crystal	space group	functional	remark	mixing energy relative to Al$_{2}$GeSiO$_{7}$ and Al$_{2}$SnSiO$_{7}$ in the Cm structure [meV/atom]
Al$_{4}$SnGeSi$_{2}$O$_{14}$	No. 8	MACE-MPA-0 (machine-learned potential)	doubtful: the cell and its end members may not have kept one structure	9.901